CH2CHC(O)CHCHCHC* + O* -> CH2CHC(O)CHCCHC* + OH* on Rh (111) by harmonic transition-state theory on rev-vdW-DF2 (remark: this method missed its lab check on barriers) → 200 °C forward rate constant per site at unit coverages, log10(k/s⁻¹) -1.9, 300 °C forward rate constant per site at unit coverages, log10(k/s⁻¹) 0.8, 400 °C forward rate constant per site at unit coverages, log10(k/s⁻¹) 2.7, log10(k_rev/s⁻¹) at 300 °C, per site at unit coverages 3.1
SiFCH3(a) → CH3(a) + SiF(a) on the ruthenium (0001) surface by harmonic transition-state theory on optB88-vdW//rev-vdW-DF2 (remark: the same calculation in rev-vdW-DF2 missed its lab check on barriers) → log10 k_fwd (s⁻¹) at 200 °C 8.8, log10 k_fwd (s⁻¹) at 300 °C 9.4, log10 k_fwd (s⁻¹) at 400 °C 9.8, log10(k_rev/s⁻¹) at 300 °C, per site at unit coverages 6.9
CH3CC_ads → CH2CC_ads + H_ads on silicon-terminated CoSi2(111) by harmonic transition-state theory on r2SCAN+rVV10//rev-vdW-DF2 (remark: the same calculation in rev-vdW-DF2 missed its lab check on barriers) → log10 k_fwd (s⁻¹) at 200 °C -3.7, log10 k_fwd (s⁻¹) at 300 °C -0.9, log10 k_fwd (s⁻¹) at 400 °C 1.1, log10(k_rev/s⁻¹) at 300 °C, per site at unit coverages 0.7
iodine abstraction from adsorbed Al(N(CH3)2)3I by the aluminum/scandium-terminated (111) face of Al3Sc to leave Al(N(CH3)2)3 and I on the surface by harmonic transition-state theory on r2SCAN+rVV10//rev-vdW-DF2 (remark: the same calculation in rev-vdW-DF2 missed its lab check on barriers) → log10 k_fwd (s⁻¹) at 200 °C 10.6, log10 k_fwd (s⁻¹) at 300 °C 11.3, log10 k_fwd (s⁻¹) at 400 °C 11.8, log10(k_rev/s⁻¹) at 300 °C, per site at unit coverages 5.4
the reaction MoCl5* + AlH3* → AlH3Cl* + MoCl4* on Mo(110) by harmonic transition-state theory on rev-vdW-DF2 (remark: this method missed its lab check on barriers; only an estimate, as no saddle converged) → 200 °C forward rate constant per site at unit coverages, log10(k/s⁻¹) 7.4, 300 °C forward rate constant per site at unit coverages, log10(k/s⁻¹) 8.3, 400 °C forward rate constant per site at unit coverages, log10(k/s⁻¹) 9.0
SiBrI2_ads → SiI2_ads + Br_ads on silicon-terminated tetragonal WSi2(112) by harmonic transition-state theory on r2SCAN+rVV10//rev-vdW-DF2 (remark: the same calculation in rev-vdW-DF2 missed its lab check on barriers; the saddle has no imaginary mode on a rigid slab) → log10 k_fwd (s⁻¹) at 200 °C 11.2, log10 k_fwd (s⁻¹) at 300 °C 11.4, log10 k_fwd (s⁻¹) at 400 °C 11.6
surface reaction N2* → 2 N* over the Al-terminated (100) plane of RuAl by harmonic transition-state theory on optB88-vdW//rev-vdW-DF2 (remark: the same calculation in rev-vdW-DF2 missed its lab check on barriers) → log10 k_fwd (s⁻¹) at 200 °C 3.6, log10 k_fwd (s⁻¹) at 300 °C 5.3, log10 k_fwd (s⁻¹) at 400 °C 6.5, log10(k_rev/s⁻¹) at 300 °C, per site at unit coverages -1.0, log10 of the reactive sticking coefficient at 300 °C -5.7
Si-terminated TaSi2(10-12) surface reaction Cp → cyclo[CCHCHCHCH] + H (all species adsorbed) by harmonic transition-state theory on r2SCAN+rVV10//rev-vdW-DF2 (remark: the same calculation in rev-vdW-DF2 missed its lab check on barriers) → log10 k_fwd (s⁻¹) at 200 °C 4.3, log10 k_fwd (s⁻¹) at 300 °C 5.9, log10 k_fwd (s⁻¹) at 400 °C 7.1, log10(k_rev/s⁻¹) at 300 °C, per site at unit coverages 2.8
elementary step Ta(NH2)F(ad) → TaF(ad) + NH2(ad) on ε-TaN(10-11) terminated by N atoms by harmonic transition-state theory on rev-vdW-DF2 (remark: this method missed its lab check on barriers) → log10 k_fwd (s⁻¹) at 200 °C 5.8, log10 k_fwd (s⁻¹) at 300 °C 7.1, log10 k_fwd (s⁻¹) at 400 °C 7.9, log10(k_rev/s⁻¹) at 300 °C, per site at unit coverages 6.5
reaction Me-amd* → CH3NC(CH2)NCH3* + H* on Si-terminated NiSi2(111), Me-amd: N,N'-dimethylacetamidinate by harmonic transition-state theory on rev-vdW-DF2 (remark: this method missed its lab check on barriers) → log10 k_fwd (s⁻¹) at 200 °C 3.8, log10 k_fwd (s⁻¹) at 300 °C 5.3, log10 k_fwd (s⁻¹) at 400 °C 6.4, log10(k_rev/s⁻¹) at 300 °C, per site at unit coverages 6.6
the reaction cyclo[C(CH2)CHCHCHCH]* → cyclo[C(CH)CHCHCHCH]* + H* on Ir(211) by harmonic transition-state theory on RPBE//rev-vdW-DF2 → log10 k_fwd (s⁻¹) at 200 °C 4.6, log10 k_fwd (s⁻¹) at 300 °C 6.0, log10 k_fwd (s⁻¹) at 400 °C 7.0, log10(k_rev/s⁻¹) at 300 °C, per site at unit coverages 7.8, log10 of the reactive sticking coefficient at 300 °C 0.0
the reaction cyclo[CH2CH2CH2CHCH]* → cyclo[CH2CH2CHCHCH]* + H* on Al-terminated Al3Ti(110) by harmonic transition-state theory on rev-vdW-DF2 (remark: this method missed its lab check on barriers) → log10 k_fwd (s⁻¹) at 200 °C 2.4, log10 k_fwd (s⁻¹) at 300 °C 4.1, log10 k_fwd (s⁻¹) at 400 °C 5.3, log10 of the reactive sticking coefficient at 300 °C -7.7
dissociation of MoOI4* into MoI4* and O* on Si-terminated hexagonal MoSi2(10-11) by harmonic transition-state theory on optB88-vdW//rev-vdW-DF2 (remark: the same calculation in rev-vdW-DF2 missed its lab check on barriers; the saddle has no imaginary mode on a rigid slab; further bonds break past the saddle) → log10 k_fwd (s⁻¹) at 200 °C 9.7, log10 k_fwd (s⁻¹) at 300 °C 10.2, log10 k_fwd (s⁻¹) at 400 °C 10.6, log10 of the reactive sticking coefficient at 300 °C 0.0
CH3CHCH2* → CH2CHCH2* + H* on Al/Rh-terminated RhAl(110) by harmonic transition-state theory on r2SCAN+rVV10//rev-vdW-DF2 (remark: the same calculation in rev-vdW-DF2 missed its lab check on barriers) → log10 k_fwd (s⁻¹) at 200 °C 7.2, log10 k_fwd (s⁻¹) at 300 °C 8.2, log10 k_fwd (s⁻¹) at 400 °C 8.8, log10(k_rev/s⁻¹) at 300 °C, per site at unit coverages 5.9, log10 of the reactive sticking coefficient at 300 °C 0.0
CH3CH(a) → CH3(a) + CH(a) on the tungsten (110) surface by harmonic transition-state theory on RPBE//rev-vdW-DF2 → log10 k_fwd (s⁻¹) at 200 °C 4.7, log10 k_fwd (s⁻¹) at 300 °C 6.3, log10 k_fwd (s⁻¹) at 400 °C 7.4, log10(k_rev/s⁻¹) at 300 °C, per site at unit coverages -3.3
CH3CHCHC* → CH2CHCHC* + H* step on the Al-terminated γ-TiAl(110) slab by harmonic transition-state theory on rev-vdW-DF2 (remark: this method missed its lab check on barriers) → log10 k_fwd (s⁻¹) at 200 °C 1.4, log10 k_fwd (s⁻¹) at 300 °C 3.3, log10 k_fwd (s⁻¹) at 400 °C 4.7, log10(k_rev/s⁻¹) at 300 °C, per site at unit coverages 1.9
the reaction Ni(CH2CHCH2)(Cp)* → Ni(cyclo[CCHCHCHCH])(CH2CHCH2)* + H* on Al/Ni-terminated NiAl(110) precovered with 2.1 CH2CHCH2 per nm², 0.94 nm² cell by harmonic transition-state theory on RPBE//rev-vdW-DF2 (remark: may be too fast, as any rise to the separated fragments isn't counted; the reactant is unbound in this method, so this means little) → log10 k_fwd (s⁻¹) at 200 °C -1.2, log10 k_fwd (s⁻¹) at 300 °C 1.2, log10 k_fwd (s⁻¹) at 400 °C 3.0
the reaction cyclo[CH(SiI3)CHCHCHCH]* → (Cp)* + SiI3* on Ru/Si-terminated CsCl-type RuSi(110) by harmonic transition-state theory on RPBE//rev-vdW-DF2 → log10 k_fwd (s⁻¹) at 200 °C -0.1, log10 k_fwd (s⁻¹) at 300 °C 2.4, log10 k_fwd (s⁻¹) at 400 °C 4.1, log10(k_rev/s⁻¹) at 300 °C, per site at unit coverages -5.9, log10 of the reactive sticking coefficient at 300 °C -18.5
decomposition of surface-bound CHCHCHCHCHC to surface-bound CHCHCCHCHC and hydrogen adatom on Co(0001) by harmonic transition-state theory on r2SCAN+rVV10//rev-vdW-DF2 (remark: the same calculation in rev-vdW-DF2 missed its lab check on barriers; its magnetic state may differ from rev-vdW-DF2's) → log10 k_fwd (s⁻¹) at 200 °C 7.1, log10 k_fwd (s⁻¹) at 300 °C 8.2, log10 k_fwd (s⁻¹) at 400 °C 9.1, log10(k_rev/s⁻¹) at 300 °C, per site at unit coverages 7.2
the reaction Co(PF3)2* → Co(PF3)* + PF3* on Co/Si-terminated CoSi(100) by harmonic transition-state theory on RPBE//rev-vdW-DF2 (remark: a bond is so stretched that an adsorbate may be little more than its pieces; no saddle, as the path falls straight to the products) → log10 k_fwd (s⁻¹) at 200 °C 12.7, log10 k_fwd (s⁻¹) at 300 °C 12.6, log10 k_fwd (s⁻¹) at 400 °C 12.6
the reaction Co(tmeda)Cl* + Al(CH3)2Cl2* → Co(tmeda)(CH3)Cl* + Al(CH3)Cl2* on Al/Co-terminated CoAl(110), tmeda: tetramethylethylenediamine by harmonic transition-state theory on rev-vdW-DF2 (remark: this method missed its lab check on barriers; a bond is so stretched that an adsorbate may be little more than its pieces; a pose with a barely broken bond is lower; the barrier may be far too high, as the path may not begin at the reactant's lowest pose; only an estimate, as no saddle converged) → 200 °C forward rate constant per site at unit coverages, log10(k/s⁻¹) -18.2, 300 °C forward rate constant per site at unit coverages, log10(k/s⁻¹) -13.0, 400 °C forward rate constant per site at unit coverages, log10(k/s⁻¹) -9.3
SiFI3(a) → SiFI2(a) + I(a) on the Si-terminated (111) face of TiSi2, Strukturbericht C54 by harmonic transition-state theory on r2SCAN+rVV10//rev-vdW-DF2 (remark: the same calculation in rev-vdW-DF2 missed its lab check on barriers) → log10 k_fwd (s⁻¹) at 200 °C 10.4, log10 k_fwd (s⁻¹) at 300 °C 10.8, log10 k_fwd (s⁻¹) at 400 °C 11.1, log10(k_rev/s⁻¹) at 300 °C, per site at unit coverages 0.6, log10 of the reactive sticking coefficient at 300 °C -1.4
the reaction Al(N(CH3)2)F* → Al(N(CH3)2)* + F* on Al/Ir-terminated IrAl(110) by harmonic transition-state theory on rev-vdW-DF2 (remark: this method missed its lab check on barriers) → log10 k_fwd (s⁻¹) at 200 °C 0.3, log10 k_fwd (s⁻¹) at 300 °C 2.7, log10 k_fwd (s⁻¹) at 400 °C 4.4, log10(k_rev/s⁻¹) at 300 °C, per site at unit coverages 11.8
the reaction Ti(NH2)Cl2* → TiCl2* + NH2* on N/Ti-terminated TiN(100) by harmonic transition-state theory on optB88-vdW//rev-vdW-DF2 (remark: the same calculation in rev-vdW-DF2 missed its lab check on barriers) → log10 k_fwd (s⁻¹) at 200 °C -1.3, log10 k_fwd (s⁻¹) at 300 °C 1.2, log10 k_fwd (s⁻¹) at 400 °C 2.9, log10(k_rev/s⁻¹) at 300 °C, per site at unit coverages 10.0